Simulation summary

Compound	Space group	experimental value	Theory	Remark	Formation energy per atom [eV atom⁻¹]
Al3Ni2PtCo2	Pmm2	-	PBEsol	-	-0.5
ZnRu4Nb3	R-3m	-	PBEsol	-	-0.3
Ga3InSb2As2	P3m1	-	SG4	-	-0.1
Ni2PtCoFe2	P4mm	-	LDA	-	0.0
beta-iron monoboride	Pnma	formation enthalpy = -71.13 kJ/mol (298 K)	PBEsol	-	-0.4
Hg4Zn4SeSTe6	P1	-	LDA	doubtful: it includes the strain energy of another functional's geometry	-0.2
Ni2Pt2Fe3Mn3	P4mm	-	HSE06	doubtful: it relaxed to a cell whose proportions differ from the given one's by over 8%	-0.4
WTi2ZrC4	C2/m	-	r2SCAN+D3(BJ)+SOC	-	-0.8
ReNaF6	R-3m	-	PBEsol	-	-2.3
PbHgBeSe4	Aem2	-	PBEsol	-	-0.3
Al4CdP4S	R3m	-	PBEsol	-	-0.6
GaNiMn2N	P4/mmm	-	MACE-MPA-0 (machine-learned potential)	-	-0.3